Ge4 Ni3 Pd1 in No. 6, at a pressure of 10 GPa
functional: DFT (LDA)
DOS at the Fermi level: 0.248 states/eV per atom

Fe8Co5Ni3 in P2/m, +1.6% biaxial strain in the (001) plane
functional: MACE-MPA-0 (machine-learned potential)
remark: doubtful: it relaxed to a cell whose proportions differ from the given one's by over 8%
energy difference ΔE with respect to the unstrained lattice: 4.552 meV per atom
average of the two in-plane principal stresses (tension taken as positive): 3.954 GPa

ordered W0.125Mo0.875N in No. 10, (100)-plane biaxial strain: -0.5%
functional: DFT-PBE
d_max from Mo to its first coordination shell: 2.189 Å
ε_⊥ (normal to the (100) plane): 0.385 %

Cr3 Si1 in No. 225, (110)-plane biaxial strain: +2%
functional: DFT-PBEsol
remark: doubtful
near-Fermi-level density of states (DOS, window half-width ≈ 0.2 eV): 0.842 states/eV per atom
mean Fermi speed: 2.672 10⁵ m/s
spin polarization near E_F: -7.14 %
maximum local spin moment: 0.858 μB
energy difference ΔE with respect to the unstrained lattice: 9.785 meV per atom
average of the two in-plane principal stresses (tension taken as positive): 7.239 GPa

rutile SnO2 in No. 136, at a pressure of 4.5 GPa
functional: DFT-PBE
unit cell dimension a: 4.768 Å
lattice parameter c: 3.216 Å
ρ: 6.847 g/cm^3
average nearest-neighbor distance: 2.064 Å
⟨d⟩ from the Sn site to its 6 NNs: 2.070 Å
expt.: SnO2 (rutile, P42/mnm) at ambient pressure: a = 4.74, c = 3.19 Å; SnO2 (tetragonal, P42/mnm) at ambient pressure: density 6950 kg/m³, or 6.95 g/cm³ (293 K)

Al1 In1 P1 Sb1 in No. 160, (0001)-plane biaxial strain: -1%
functional: DFT (LDA)
volume per atom: 26.1 A^3/atom

Li1 Na1 Nb1 O6 Ta1 in No. 146
functional: DFT-PBE
calculated band gap E_g: 3.13 eV

Cd2 S2 Se1 Zn1 in No. 156, +2.25% biaxial strain in (0001), no Poisson relaxation
functional: HSE06@PBE
calculated band gap E_g: 1.57 eV

Nb6Zn7 in R-3m, -3% biaxial strain in the (0001) plane
functional: DFT (LDA)
unit cell dimension a: 4.822 Å
lattice parameter c: 27.47 Å
ρ: 9.140 g/cm^3
average nearest-neighbor distance: 2.527 Å
shortest Zn–neighbor distance in the first coordination shell: 2.381 Å
d_max from Zn to its first coordination shell: 2.930 Å

F12 Li1 Na1 Sb2 in No. 166, (10-10)-plane biaxial strain: +1.6%
functional: DFT-PBE
electron effective mass: 0.97 m_0

Li3 Mn3 O8 Sb1 in No. 12, (001)-plane biaxial strain: +2.4%
functional: DFT-PBEsol
unit cell dimension a: 10.51 Å
b-axis length: 6.291 Å
lattice parameter c: 6.055 Å
ρ: 4.458 g/cm^3
average nearest-neighbor distance: 1.997 Å
shortest O–neighbor distance in the first coordination shell: 1.951 Å

Ge1 Si3 Ta1 Ti1 in No. 21
functional: r²SCAN+rVV10
ΔE_f: -0.45 eV atom⁻¹

Nb1 O6 Sr2 Ti1 in No. 87
functional: SevenNet-0 (machine-learned potential)
remark: without LO-TO splitting
ω_max(Γ): 670 cm⁻¹

Bi2 C1 Se1 in No. 8
functional: AM05
near-Fermi-level density of states (DOS, window half-width ≈ 0.2 eV): 0.116 states/eV per atom

Cd1 S3 Sn1 in No. 155, [0001], [11-20] shear strain component = +4.5%
functional: DFT-PBEsol
calculated band gap E_g: 0.00 eV

MoCo in R-3m
functional: DFT-PBE
volume per atom: 13.4 A^3/atom

C3 Hf5 N3 Nb1 in No. 156, (0001)-plane biaxial strain: -0.5%
functional: DFT-PBE
ε_⊥ (normal to the (0001) plane): 0.339 %

Al1 Na1 Pt3 in No. 191, +2% [0001] uniaxial strain
functional: DFT-PBE
calculated band gap E_g: 0.00 eV

Ni1 O6 Pr2 Ti1 in No. 225
functional: DFT-PBEsol
remark: doubtful
total magnetic moment per atom: 0.44 μ_B/atom

Ag2 As1 Sb1 Sr2 in No. 187
functional: PET-MAD-S 1.6 (machine-learned potential)
volume per atom: 26.8 A^3/atom

cubic antiperovskite Ca3PbO
functional: DFT-PBEsol
bulk modulus B_0: 57 GPa

Bi1 Li1 O6 Ti1 Zr1 in No. 8
functional: PBE0
calculated smallest valence-to-conduction band gap at the same k-point: 5.144 eV

4Hb-TaS2 in P63/mmc, on the lattice of TaSe2
functional: PBE+D3(BJ)
average nearest-neighbor distance: 2.496 Å
⟨d⟩ from the S site to its 3 NNs: 2.496 Å

Ge1 Mo1 Si3 W1 in No. 38, +2% [100] uniaxial strain
functional: DFT-PBEsol
remark: doubtful
near-Fermi-level density of states (DOS, window half-width ≈ 0.2 eV): 0.108 states/eV per atom

L10 PdZn in No. 123, -0.8% [001] uniaxial strain
functional: DFT-PBEsol
remark: without LO-TO splitting
ω_max(Γ): 216 cm⁻¹

C2 Si1 Ta1 Ti2 in No. 156, [1-100], [11-20] shear strain component = +4.5%
functional: DFT-r2SCAN
remark: doubtful: the average over energy may be far from the value at the Fermi level itself, and can even change the other way
near-Fermi-level density of states (DOS, window half-width ≈ 0.4 eV): 0.320 states/eV per atom

Ga3Al2P4As in Cm, +3% uniaxial strain along [001]
functional: PET-MAD-S 1.6+D3(BJ) (machine-learned potential)
volume per atom: 20.9 A^3/atom

Bi4 Ge1 Sn1 Te8, sheet, +1% uniaxial strain along the shortest lattice vector
functional: DFT-PBE
E_vac − E_CBM: 3.61 eV

ordered AlSb0.25P0.75 in No. 215
functional: DFT-r2SCAN
volume per atom: 22.5 A^3/atom

C1 Cd3 Se1 in No. 47
functional: RPBE
ΔE_f: 0.44 eV atom⁻¹

ordered Zr0.5Hf0.5O2 in No. 115, (001)-plane biaxial strain: -1%
functional: PET-OMat-S (machine-learned potential)
energy difference ΔE with respect to the unstrained lattice: 3.986 meV per atom
average of the two in-plane principal stresses (tension taken as positive): -5.666 GPa

La2LuAl3O9 in Cmmm, at 5 GPa
functional: DFT-PBE
calculated band gap E_g: 3.36 eV